## cubic scandium trialuminide [Pm$\bar{3}$m], interstitial B ($\mathrm{B_{i}}$) diffusion, at the top of the highest barrier on the 3D diffusion pathway, 4 Al and 2 Sc neighboring B
r2SCAN results
d$_{min}$(B-Al): 1.96 Å
d$_{min}$(B-Sc): 2.31 Å
distance from B to the nearest ideal Al lattice site: 1.50 Å
site-to-site distance d for the B jump: 2.33 Å